Computed values

## double perovskite Sr$_{2}$NdSbO$_{6}$
G₀W₀@r2SCAN results
remark: 4f levels left out
calculated band gap by G0W0: 6.21 eV

## nickel beryllium silicide Ni$_{2}$BeSi (Fm$\bar{3}$m)
r²SCAN results
density: 6.55 g/cm³
energy above competing phases: -26 meV/atom
cohesive energy: 4.96 eV/atom
states at Fermi level: 0.39 per eV per atom

## Be$_{3}$BPON$_{4}$ (P2$_{1}$)
r2SCAN+rVV10 results
calculated band gap: 6.26 eV

## Zr2Ge3 (Pmmn), (001) surface, slab: large
RPBE results
adsorption energy of H by RPBE: -0.06 eV
adsorption energy of OH by RPBE: 0.13 eV
adsorption energy of H less that of OH by RPBE: -0.18 eV

## yttrium nickel silicide Y$_{3}$NiSi$_{3}$ (C2/m)
r²SCAN results
bulk modulus: 97 GPa

## Y$_{2}$C$_{2}$Te (Cmcm), (111) slab
r2SCAN+rVV10 results
surface energy: 1.13 J/m2

## Sr3Pt2O7 (Cmc21)
HSE06 results
calculated least direct gap: 1.86 eV
calculated band gap with spin-orbit coupling: 1.76 eV

## iron aluminum chromium oxide FeAlCr$_{2}$O$_{6}$ (R3)
HSE06 results
volume: 9.4 Å³/atom

## barium niobium oxide Ba$_{4}$Nb$_{6}$O$_{13}$ (I4/mmm)
r²SCAN results
bulk modulus: 159 GPa

## barium iridium antimonide BaIrSb$_{2}$ (Cmcm)
r²SCAN results
energy of formation: -0.79 eV/atom

## CsSc$_{4}$Ir$_{2}$Sn$_{2}$ intermetallic (P4/mmm), (001) slab
r²SCAN results
surface energy: 0.26 J/m2

## lead silicide PbSi$_{31}$ (I$\bar{4}$3m)
r²SCAN results
density: 2.71 g/cm³
energy above competing phases: 40 meV/atom
cohesive energy: 4.57 eV/atom

## scandium hafnium nitride ScHfN$_{2}$ (R$\bar{3}$m), neutral N-site vacancy
r²SCAN results
change of the net moment by a vacancy: 0.00 μB

## Y2WMoO6 (P21/c)
r2SCAN+U results
shear modulus: 67 GPa
Young's modulus: 180 GPa

## nickel platinum antimonide Ni$_{9}$Pt$_{2}$Sb (P$\bar{3}$m1)
r²SCAN results
net moment: 0.51 μB/atom

## strontium niobium oxide Sr$_{4}$Nb$_{5}$O$_{15}$ (C2/m)
r²SCAN results
shear modulus: 103 GPa
Young's modulus: 262 GPa

## rubidium tantalum tungsten sulfide RbTaW$_{4}$S$_{10}$ (Amm2)
r2SCAN+rVV10 results
shear modulus: 24 GPa
Young's modulus: 60 GPa

## NaLiCaZrF$_{8}$ (I$\bar{4}$)
HSE06 results
net moment: 0.00 μB/atom

## SrCu3O4 (Cmmm)
r2SCAN+U results
net moment: 0.00 μB/atom

## nickel ruthenium antimonide NiRuSb$_{6}$ (Pn$\bar{3}$)
r²SCAN results
bulk modulus: 91 GPa

## barium copper nitride BaCuN (P4$_{2}$/mmc)
r2SCAN+rVV10 results
density: 6.19 g/cm³
energy above competing phases: 90 meV/atom
cohesive energy: 4.15 eV/atom
states at Fermi level: 0.16 per eV per atom

## ordered Mg$_{2.875}$Cd$_{0.125}$N$_{2}$ (P1)
r2SCANh results
net moment: 0.00 μB/atom

## C$_{3}$F$_{4}$ (Pbcn), B dopant on a C site
the study of a defect (r2SCAN+rVV10, against HSE06's band edges) results
defect's formation energy in mid-gap, under the growth that favours it: 1.51 eV

## La$_{2}$Te$_{3}$O$_{12}$ (C2/c)
r²SCAN results
net moment: 0.00 μB/atom